(11$\bar{2}$0) CuPt-ordered AlGaAs$_{2}$ surface (space group R3m), slab thickness = 10.2 Å
functional: WC
valence band maximum below the vacuum level: 5.09 eV

Ge2Sb2Se5 (space group P-3m1), sheet, 2 layers
functional: r²SCAN+rVV10
valence band maximum below the vacuum level: 5.04 eV

(11$\bar{2}$0) α-lithium gallium oxide surface, slab thickness = 4.4 Å
functional: DFT-PBE
valence band maximum below the vacuum level: 5.46 eV

CdZnSeTe (space group R3m), (11-20) surface, 8.6 Å film
functional: HSE06@PBE
valence band maximum below the vacuum level: 5.99 eV

aluminium phosphide, (110)-oriented film, about 10 Å thick, with nitrogen in place of the outermost phosphorus
functional: DFT-PBEsol
valence band maximum below the vacuum level: 4.78 eV

TaNO (space group C2/m), (001) surface, 6.4 Å film
functional: DFT-PBE
valence band maximum below the vacuum level: 5.87 eV

In3PAsSb (space group Cm), (010) surface, 8.7 Å film
functional: PBEsol+D3
valence band maximum below the vacuum level: 4.91 eV

(111) diamond-cubic germanium surface (space group Fd$\bar{3}$m), 9.9 Å film with H-terminated surfaces
functional: DFT-PBEsol
valence band maximum below the vacuum level: 4.47 eV

monoclinic HfZr$_{2}$Se$_{6}$ (space group C2/m), free-standing 2D crystal, 1 monolayer
functional: DFT-PBEsol
valence band maximum below the vacuum level: 5.53 eV

(010) orthorhombic tantala surface (space group Cmmm), slab thickness = 19.5 Å
functional: PBE0@PBE
valence band maximum below the vacuum level: 7.21 eV

In2GaAs3 (space group I-4m2), (100) surface, 6.3 Å film
functional: HSE03
valence band maximum below the vacuum level: 5.14 eV

(110) tetragonal Li$_{2}$ClF surface (space group P4/mmm), slab thickness = 7.1 Å
functional: DFT-PBEsol
valence band maximum below the vacuum level: 7.33 eV